Q: What does r2SCAN give for the (001) face of HfZn<sub>3</sub> (I4/mmm, No. 139)?
A: The surface energy γ is 1.59 J m-2.

Q: What does r2SCAN give for Ba<sub>3</sub>BiSnO<sub>4</sub> (C2/m, No. 12)?
A: The ρ<sub>calc</sub> is 7.01 g/cm³, the E<sub>compound</sub> − E<sub>competing</sub> phases is 160 meV per atom, the atomization energy per atom is 4.69 eV atom⁻¹ and the Fermi-level density of states is 0.18 per eV per atom.

Q: What does r2SCAN give for Mn<sub>3</sub>Ir (P6<sub>3</sub>/mmc, No. 194)?
A: The ρ<sub>calc</sub> is 10.49 g/cm³, the E<sub>compound</sub> − E<sub>competing</sub> phases is 28 meV per atom, the atomization energy per atom is 4.54 eV atom⁻¹ and the Fermi-level density of states is 0.51 per eV per atom.
In experiments on Mn3Ir (L12 (AuCu3 type), Pm-3m), the density is 11070 kg/m³.

Q: What does r2SCAN+rVV10 give for the (10-10) face of As<sub>2</sub>Te<sub>3</sub> (P6<sub>3</sub>cm, No. 185)?
A: The surface energy γ is 0.31 J m-2.

Task: estimate the r2SCAN result for Ba<sub>6</sub>AuScHf<sub>2</sub>Ge<sub>2</sub>O<sub>18</sub> (I4/mmm, No. 139).
Answer: mean atomic volume 13.3 Å^3/atom

Task: estimate the r2SCAN+rVV10 result for GaMoTe<sub>2</sub> (F-43m, No. 216).
Answer: enthalpy of formation -0.09 eV atom⁻¹

Task: estimate the r2SCAN result for Ba3Mn4Zn4As4Te5 (P-4m2).
Answer: ρ<sub>calc</sub> 5.66 g/cm³, E<sub>compound</sub> − E<sub>competing</sub> phases 30 meV per atom and atomization energy per atom 3.29 eV atom⁻¹

Task: estimate the r2SCAN result for ZnMnSe<sub>2</sub> (I-42d, No. 122).
Answer: mean atomic volume 23.8 Å^3/atom

Q: What does r2SCAN+U give for NiFe2O4 (Ima2)?
A: The enthalpy of formation is -1.57 eV atom⁻¹.
Measurements on NiFe2O4 (trevorite, Fd-3m) find a formation enthalpy of -1.585 eV/atom (298 K).

Task: estimate the r2SCAN result for Ba3SrO3 (Pmmn).
Answer: largest atom-resolved magnetic moment 0.06 Bohr magnetons, saturation magnetization 0.00 T and energy by which FM order is favored over the best competing order 76 meV per magnetic atom

Q: What does r2SCAN give for the (100) face of Be<sub>3</sub>B<sub>2</sub>C (Pnma, No. 62)?
A: The surface energy γ is 0.97 J m-2.

Q: What does HSE06 give for Mn<sub>4</sub>HTe<sub>2</sub>Br<sub>3</sub> (P222<sub>1</sub>, No. 17)?
A: The computed electronic band gap is 0.89 eV.

Q: What does r2SCAN give for ErFeZn<sub>2</sub> (C2, No. 5)?
A: The mean atomic volume is 16.7 Å^3/atom.

Task: estimate the r2SCAN result for HfVZn<sub>2</sub> (P4/nmm, No. 129).
Answer: largest atom-resolved magnetic moment 0.94 Bohr magnetons, saturation magnetization 0.17 T, magnitude of the spin polarization at the Fermi level 17 % and energy by which FM order is favored over the best competing order 4 meV per magnetic atom

Task: estimate the r2SCAN+rVV10 result for Y<sub>2</sub>CoSe<sub>2</sub>F<sub>4</sub> (P3m1, No. 156).
Answer: largest atom-resolved magnetic moment 2.27 Bohr magnetons, saturation magnetization 0.00 T, magnitude of the spin polarization at the Fermi level 0.00 % and energy by which FM order is favored over the best competing order -144 meV per magnetic atom

Task: estimate the r2SCAN+rVV10 result for HgNbSe<sub>3</sub> (P1, No. 1).
Answer: largest atom-resolved magnetic moment 0.51 Bohr magnetons, saturation magnetization 0.00 T and energy by which FM order is favored over the best competing order -2 meV per magnetic atom